{"compound": "intermetallic NiGaZn₂", "space_group": "P4/mmm", "system": "biaxially strained by +1.5% in the (001) plane, cell otherwise fixed", "method": "PBEsol", "remark": "doubtful", "average Fermi velocity [10⁵ m/s]": 6.595}
{"compound": "W₄S₅Se₃", "space_group": "Pm", "system": "+3% isotropic strain within the (001) plane", "method": "GFN1-xTB (tight binding)", "remark": "doubtful: it relaxed to a cell whose proportions differ from the given one's by over 8%", "mean atomic volume [A^3/atom]": 18.6}